trigonal AlBNP (11-20) surface (space group #156), 6.3 Å thin film; HSE06@PBE; VBM depth below vacuum: 5.75 eV
rhombohedral GdInN2 (11-20) surface (space group #166), 5.2 Å thin film; PET-OMat-S (machine-learned potential); surface energy: 1.63 J m-2
CuPd5P2As2 (space group Fmm2); PBE; density of electronic states g(E) within roughly 0.4 eV on either side of the Fermi level: 0.629 states/eV per atom; energy relative to the composition-weighted average of Cu3PAs and Pd3PAs in their Pmm2 forms: 6.467 meV/atom
trigonal WSiC2 (space group #156), neutral Si vacancy, 36-atom supercell, referenced to the pure elements; PBEsol; formation energy E_f: 4.52 eV
trigonal Au2Ag (11-20) surface (space group #164), 4.3 Å thin film; PBEsol (remark: doubtful); density of electronic states g(E) within roughly 0.2 eV on either side of the Fermi level: 0.506 states/eV per atom
MgInAlO4 (space group R3m), (11-20) surface, 8.2 Å film; PBE (remark: doubtful: it includes the strain energy of another functional's geometry); surface energy: 1.24 J m-2
orthorhombic W2C (space group #60), neutral C interstitial, W-rich limit, 24-atom supercell; PET-MAD-S 1.6 (machine-learned potential); formation energy E_f: 1.47 eV
tetragonal Hg3SeTe2 (100) surface (space group #119), 4.5 Å thin film; r2SCAN; theoretical smallest valence-to-conduction band gap at the same k-point: 1.233 eV
tetragonal InTe; r2SCAN; cell length a: 8.601 Å; unit-cell edge length c: 7.211 Å; vs measured: a = 8.444, c = 7.136 Å (B37)
trigonal Mg3I5Cl (space group #157); r2SCAN+D3(BJ); average volume per atom: 32.8 Å³ per atom
1T-SnSSe, free-standing 2D crystal, 3-layer; LDA (remark: doubtful); VBM depth below vacuum: 5.93 eV
hexagonal NbW2CN2 (space group #187); LDA (remark: without LO-TO splitting); ω_max(Γ): 712 cm^-1